LAK run on Hg3CdS2Se2 [Cmm2] finished: atomic volume = 29.2 Å³ per atom
MACE-MPA-0 (machine-learned potential) run on Cd3Ag2Au4 [C2/m] finished: atomic volume = 19.4 Å³ per atom
hybrid DFT (HSE06) run on HgZnSSe [P3m1], under biaxial strain of -4.5% in the (10-10) plane, other dimensions fixed finished: calculated lowest direct bandgap = 1.434 eV, hole conductivity effective mass (directional harmonic mean) = 0.314 m_e, E(ε) − E(0) = 49.34 meV atom⁻¹, mean in-plane normal stress in the tension-positive convention = -7.572 GPa
PBEsol+SOC run on NdSb2O4Cl [P4/mmm] finished: calculated band gap Eg = 0.00 eV
DFT (r2SCAN) run on RhNiKCl6 [P-31c] finished: calculated band gap Eg = 2.25 eV
DFT (r2SCAN) run on Zr2Hf2CN3 [P3m1], at a pressure of 3 GPa finished: unit-cell parameter a = 3.172 angstrom, c-axis length = 10.94 angstrom, density ρ = 10.34 g/cm^3, mean nearest-neighbour distance = 2.263 angstrom, shortest Zr–X distance (X in the first shell) = 2.267 angstrom, longest Zr bond length in the first coordination shell = 2.338 angstrom
hybrid DFT (HSE06) run on Cu3AgRh2 [P4/mmm] finished: calculated band gap Eg = 0.00 eV
DFT (r2SCAN) run on Hf2GeSiO8 [I-4], +0.5% biaxial strain in the (001) plane finished: E(ε) − E(0) = 0.626 meV atom⁻¹, mean in-plane normal stress in the tension-positive convention = 2.477 GPa
DFT (r2SCAN) run on ε-Co3N, -0.8% biaxial strain parallel to (10-10) finished: density of states within about 0.2 eV of the Fermi energy = 0.923 states/eV per atom, spin polarization near EF = -66.32 %, maximum site-projected spin moment = 1.312 μB
r2SCAN+rVV10 run on Sn3Br2I4 [P-3m1] finished: atomic volume = 38.6 Å³ per atom
MS0 run on TaPt2Al3 [P4/mmm], on the lattice of TaCo2Al3 finished: density of states within about 0.2 eV of the Fermi energy = 0.380 states/eV per atom
DFT (LDA) run on Kr [P63/mmc], at a pressure of 2 GPa finished: CBM effective mass = 0.35 m_e [lab value: Kr (solid, Fm-3m) at ambient pressure: electron mass = 0.5 m_e (from Wannier series of methyl iodide impurity, impurity absorption spectra)]